compound  symmetry  functional  result
SrRhC2  P41, tetragonal  r2SCAN  unscreened plasma energy of free electrons 2.66 eV; least unscreened plasma energy over polarisations 2.13 eV; lowest plasmon 12.55 eV; sunlight absorbed by an opaque piece 60 %; daylight through a 10 nm film 43 %; width of hyperbolic range 0.00 eV
Cs(Cl2)(NO3)2  P-1, triclinic  HSE06  sizes of the largest moments within atomic spheres (O) 0.12 μB
Te2SeO7  Pmn21, orthorhombic  GW (G0W0@r²SCAN)  calculated band gap 5.23 eV
K2Cr2GeS6  C2/m, monoclinic  HSE06  calculated least direct gap 2.41 eV